LiMo3N4 (space group P6_3/mmc) by DFT (r2SCAN) → shear elastic modulus 141 GPa, modulus of elasticity 353 GPa
Na2UF6 (space group P-3) by r2SCAN+U → shear elastic modulus 33 GPa, modulus of elasticity 85 GPa
ordered NbI2.5Br0.5 (space group Pmmn) by r2SCAN+rVV10 → shear elastic modulus 10 GPa, modulus of elasticity 25 GPa
Ni2Ir2Pt (space group I4/mmm) by DFT (r2SCAN) → shear elastic modulus 134 GPa, modulus of elasticity 345 GPa